First-principles data

We ran DD-RSH-CAM on Sr2CuF6 (Cmce) (remark: doubtful) and found that its calculated widest DOS gap near the Fermi level EF is 11.54 eV.
We ran hybrid DFT (HSE06) on SrAl4Ga2 (Pmm2) and found that its DOS within ~0.4 eV of EF is 0.234 states/eV per atom.
We ran mBEEF on a neutral N vacancy (site 3 of 4) in Sn3Si3N8 (C2) (28-atom cell) and found that its calculated widest DOS gap near the Fermi level EF is 0.918 eV and its calculated E_LUMO − E_HOMO is 0.484 eV.
We ran PBEsol+SOC on the (10-10) Ta2VFe3 surface (P63/mmc) (4.2 Å thick film) (remark: doubtful) and found that its electron work function is 4.4 eV.
When Li2AgPSe4 (I-42m) is calculated with DFT (r2SCAN), the energy at which optical absorption first reaches 10 per micrometre is 2.281 eV, the 589 nm reflectivity is 26.25 %, the refractive index n (λ = 589 nm) is 3.096, the 589 nm extinction coefficient is 0.114, the refractive index n (λ = 193 nm) is 2.223 and the 193 nm extinction coefficient is 0.914.
We ran hybrid DFT (HSE06) on Sb replacing Te (Sb(Te)) (site 3 of 3) in Sr2GeTe4 (Ama2) (substitution level 1/16) (remark: doubtful) and found that its calculated widest DOS gap near the Fermi level EF is 0.390 eV.
We ran HSE06+D3 on a sheet of HBiSe2O6 (Cc) (3 layers) and found that its calculated direct gap Eg,dir is 4.641 eV.
We ran DFT (PBEsol) on Rh replacing Ir (Rh(Ir)) in SrCa2LaIr (P2/m) (substitution level 1/6) and found that its DOS within ~0.4 eV of EF is 0.761 states/eV per atom.